When Sn4CuPt3Ba2 (P-4m2, tetragonal) is calculated with DFT-r2SCAN, the barium 5p occupation number per atom is 6.0, the barycentre of the filled part of the Ba 5p band referenced to the Fermi energy is -13.38 eV, the platinum 5d occupation number per atom is 9.1, the barycentre of the filled part of the Pt 5d band referenced to the Fermi energy is -3.29 eV, the copper 3d occupation number per atom is 9.8 and the barycentre of the filled part of the Cu 3d band referenced to the Fermi energy is -2.96 eV. When Ir3Co3V2 (Pmmm, orthorhombic) is calculated with DFT-r2SCAN, the vanadium 3d occupation number per atom is 3.9, the barycentre of the filled part of the V 3d band referenced to the Fermi energy is -2.69 eV, the cobalt 3d occupation number per atom is 7.8, the barycentre of the filled part of the Co 3d band referenced to the Fermi energy is -2.36 eV, the iridium 5d occupation number per atom is 7.9 and the barycentre of the filled part of the Ir 5d band referenced to the Fermi energy is -3.87 eV.